Within PET-OMat-S (machine-learned potential), Cd2HgS2Te (Imm2) (-1.5% biaxial strain in the (010) plane) is found to have an E_strain of 3.248 meV/atom and an average in-plane stress (tensile positive) of -1.170 GPa.
Within LDA, ordered MgSe0.4Te0.6 (I-4m2) (-1.6% axial strain in the [001] direction) is found to have an E_strain of 0.475 meV/atom and a uniaxial normal stress (compression negative) of -0.294 GPa.
Within PET-OMAD-S (machine-learned potential), AgCd2AlTe4 (I-42m) ((001)-plane biaxial strain: +3%) is found to have an E_strain of 6.974 meV/atom and an average in-plane stress (tensile positive) of 1.088 GPa.
Within vdW-DF2, AuPS2 (Pm) (+2% biaxial strain parallel to (100), zero out-of-plane strain) is found to have an E_strain of 6.102 meV/atom and an average in-plane stress (tensile positive) of 1.938 GPa.
LuAl (Pm-3m) (+1.6% axial strain in the [001] direction) was studied in SevenNet-l3i5 (machine-learned potential), where its E_strain equals 0.098 meV/atom and its uniaxial normal stress (compression negative) equals 0.065 GPa.
Within r2SCAN, SiC (P3m1) ((11-20)-plane biaxial strain: +3%) is found to have an E_strain of 32.17 meV/atom and an average in-plane stress (tensile positive) of 15.83 GPa.
Within r2SCAN, ordered In0.5Ga0.5As0.75Sb0.25 (P3m1) (-0.8% axial strain in the [1-100] direction) is found to have an E_strain of 0.346 meV/atom and a uniaxial normal stress (compression negative) of -0.585 GPa.
Zn2SiO4 (I-42m) (+1% axial strain in the [001] direction) was studied in LDA+U, where its E_strain equals 0.156 meV/atom and its uniaxial normal stress (compression negative) equals 0.527 GPa.
B2PSb (R3m) (+1% axial strain in the [0001] direction) was studied in PBEsol, where its E_strain equals 1.367 meV/atom and its uniaxial normal stress (compression negative) equals 3.026 GPa.
Within r2SCAN, ilmenite NaNbO3 ((0001)-plane biaxial strain: +2%) is found to have an E_strain of 9.291 meV/atom and an average in-plane stress (tensile positive) of 5.673 GPa.
Within r2SCAN, Sr2AlNbO6 (Fm-3m) (+3% biaxial strain in the (111) plane) is found to have an E_strain of 24.56 meV/atom and an average in-plane stress (tensile positive) of 10.92 GPa.
Within PET-OMAD-S (machine-learned potential), AlN (Fm-3m) (+1.6% uniaxial strain along [111]) is found to have an E_strain of 4.121 meV/atom and a uniaxial normal stress (compression negative) of 9.901 GPa.
Within PBEsol, BaSr3SbBr5 (Imm2) (-2.4% biaxial strain parallel to (010), zero out-of-plane strain) is found to have an E_strain of 8.681 meV/atom and an average in-plane stress (tensile positive) of -1.700 GPa.
Ag4AuSn (C2) (-3.6% axial strain in the [001] direction) was studied in HSE06 (remark: doubtful), where its E_strain equals 3.824 meV/atom.
Within optB88-vdW, wurtzite InP (P63mc) (-1.5% biaxial strain in the (10-10) plane) is found to have an E_strain of 4.343 meV/atom and an average in-plane stress (tensile positive) of -1.748 GPa.
Within PBEsol, ordered Ge0.5Sn0.5S0.75Se0.25 (R3m) (+1.12% [1-100]/[0001] shear strain) is found to have an E_strain of 0.276 meV/atom and a τ of 0.392 GPa.
Within PBEsol, Ti3TaNb2W3Al3 (Imm2) (+2% biaxial strain parallel to (001), zero out-of-plane strain) is found to have an E_strain of 15.10 meV/atom and an average in-plane stress (tensile positive) of 7.223 GPa.
ordered Sc0.25Ga0.25Al0.5N (R3m) ((0001)-plane biaxial strain: +0.75%) was studied in r2SCAN, where its E_strain equals 1.548 meV/atom and its average in-plane stress (tensile positive) equals 3.008 GPa.
ZnTe (F-43m) (+1.6% axial strain in the [111] direction) was studied in PBEsol+D3(BJ), where its E_strain equals 1.759 meV/atom and its uniaxial normal stress (compression negative) equals 1.345 GPa.
TaNbAsP (Pmm2) (-3% biaxial strain in the (001) plane) was studied in SevenNet-l3i5 (machine-learned potential), where its E_strain equals 29.18 meV/atom and its average in-plane stress (tensile positive) equals -9.007 GPa.
Cu3Sn (P63/mmc) ((11-20)-plane biaxial strain: +3%) was studied in PET-MAD-S 1.6 (machine-learned potential), where its E_strain equals 11.04 meV/atom and its average in-plane stress (tensile positive) equals 4.064 GPa.
Within PET-MAD-S 1.6 (machine-learned potential), VP2 (C2/m) (+1.6% uniaxial deformation along [001], cell otherwise fixed) is found to have an E_strain of 3.558 meV/atom and a uniaxial normal stress (compression negative) of 5.186 GPa.
Within rVV10, Sn3ZnO4 (Amm2) (-3% biaxial strain parallel to (001), zero out-of-plane strain) is found to have an E_strain of 17.74 meV/atom and an average in-plane stress (tensile positive) of -5.474 GPa.
Ga3VO7 (R3m) (+1% biaxial strain in the (11-20) plane) was studied in r2SCAN+rVV10, where its E_strain equals 1.723 meV/atom and its average in-plane stress (tensile positive) equals 2.353 GPa.